Calculated properties

Task: estimate the r²SCAN+rVV10 result for one He atom in amorphous SiO2 of ordinary density, built by bond switching (at one cell's bottleneck, in a ring of 9 Si and 9 O atoms, centred 2.1 Å from the nearest atom of the undisturbed glass, closest contact He to O 2.32 Å, at the transition state) (remark: the glass is a bond-switching model).
Answer: Bader charge on He -0.02 e, maximum displacement magnitude among the glass matrix atoms 0.22 Å and energy cost of deforming the glass 0.07 eV